First-principles data

formula & system & functional & remark & isotropic hyperfine parameter a for ¹¹B [MHz] & axial part b of the boron-11 hyperfine tensor (where A∥ = a + 2b) [MHz] \\
\hline
hexagonal BN & Al substitutional on B complexed with a Be substitutional on B, at the measured lattice, charge +1, spin 1, about C1 symmetry, nucleus: B with 3 N at 1.42 to 1.44 Å, 3.18 Å from the atom with the most spin & r²SCAN on HSE06 geometries & in a test radical the isotropic part was over 25% off the all-electron value & -9.71 & -1.31 \\